Calculated properties

orthorhombic perovskite LaCrO3
functional: r2SCAN
ρ: 6.76 g cm⁻³
decomposition energy ΔEd (compound minus competing phases): -128 meV/atom
E_coh per atom: 6.37 eV/atom
measured: density = 6.74 g/cm³ (perovskite)

Al32GeSi15Te16 (P-4)
functional: HSEsol
calculated bandgap energy: 1.48 eV